Computed values

(0001)-oriented hexagonal MnAl2Si surface [No. 194], top layer Al, then MnSi; r²SCAN; m_loc of the uppermost Mn sites: 1.43 μB
SrCo2As2 [I4/mmm], (103) surface, ending in Co over As; r²SCAN; m_loc of the uppermost Co sites: 1.79 μB
(100)-oriented tetragonal Nb4CrSi3 surface [No. 140], top layer Nb, then Si; r²SCAN; m_loc of the uppermost Cr sites: 2.64 μB
(001)-oriented tetragonal LaCoSi surface [No. 129], top layer La, then Si; r2SCAN+rVV10; m_loc of the uppermost Co sites: 0.83 μB
orthorhombic NiSeO4 (nickel(II) selenate) [No. 63], (001) surface plane, top layer a half-occupied layer of Ni, then O; r2SCAN+U; m_loc of the uppermost Ni sites: 1.64 μB
monoclinic Co(OH)2 (cobaltous hydroxide) [No. 12], (001) surface plane, top layer H, then O; r2SCAN+U+rVV10; m_loc of the uppermost Co sites: 2.64 μB
(110)-oriented inverse Heusler Fe2NiSi surface, top layer Fe2NiSi, then Fe2NiSi; r²SCAN; m_loc of the uppermost Ni sites: 0.45 μB
(100)-oriented rutile ruthenium oxide surface, top layer O, then Ru; r²SCAN; m_loc of the uppermost Ru sites: 0.90 μB
(0001)-oriented trigonal NiAs2O6 surface [No. 162], top layer a half-occupied layer of Ni, then 3 O; r2SCAN+U; m_loc of the uppermost Ni sites: 1.61 μB
(111)-oriented Heusler GdAg2In surface, top layer a half-occupied layer of In, then Ag; r²SCAN; m_loc of the uppermost Gd sites: 7.14 μB
PdF2 [Pa-3], (100) surface, ending in F over Pd; r²SCAN; m_loc of the uppermost Pd sites: 0.01 μB
(0001)-oriented hexagonal Nb4VS8 surface [No. 194], top layer a half-occupied layer of V, then 4 S; r²SCAN; m_loc of the uppermost V sites: 2.27 μB
(10-10)-oriented hexagonal LaAl12O19 surface [No. 186], top layer La (out of LaAl6O2), then O, a half-occupied layer of O, Al6O2 (out of LaAl6O2) and 2 O; r²SCAN; m_loc of the uppermost La sites: 0.00 μB
(111)-oriented tau-Nb2Co21B6 surface, top layer 3 Co, then 3 Co and 3 B; r²SCAN; m_loc of the uppermost Co sites: 1.61 μB
(010)-oriented orthorhombic CuGa2O(SeO3)3 surface [No. 53], top layer a half-occupied layer of O, then Se, Ga, 2 O, a half-occupied layer of O and O; r²SCAN; m_loc of the uppermost Cu sites: 0.65 μB
cubic EuB6 (europium hexaboride) [No. 221], (100) surface plane, top layer a half-occupied layer of Eu, then B; r²SCAN; m_loc of the uppermost Eu sites: 6.80 μB